Calculated properties

fcc Rh(111) / ~15 Å melt-quenched TaN / fcc Rh(111) junction, minimum energy among 3 small samples, stack listed from the bottom, parallel close-packed rows, electrodes aligned with each other / DFT (r2SCAN) (remark: a learned potential made the glass) / mean net Bader charge on interlayer Ta: 1.85 e / mean net Bader charge on interlayer N: -1.66 e
hcp Ru(0001) / about 10 Å of melt-quenched TaN / fcc Cu(111) junction, the lowest in energy of 3 small samples, listed from the bottom up, matched at 12:13 surface cells, strained by up to 1.4%, each crystal's close-packed rows turned from the last one's by 16° / DFT (r2SCAN) (remark: a learned potential made the glass) / mean net Bader charge on interlayer Ta: 1.82 e / mean net Bader charge on interlayer N: -1.68 e
fcc Cu(111) / ~15 Å melt-quenched TaN / fcc Cu(111) junction, minimum energy among 3 small samples, stack listed from the bottom, parallel close-packed rows, electrodes aligned with each other / DFT (r2SCAN) (remark: a learned potential made the glass) / mean net Bader charge on interlayer Ta: 1.77 e / mean net Bader charge on interlayer N: -1.68 e